Simulation summary

HSE06 run on orthorhombic HfPSe (space group Immm, orthorhombic) finished: density of states within about 0.2 eV of the Fermi energy = 0.137 states/eV per atom
HISS run on monoclinic CuW₇ (space group C2/m, monoclinic), on the lattice of W7Ag finished: density of states within about 0.2 eV of the Fermi energy = 0.290 states/eV per atom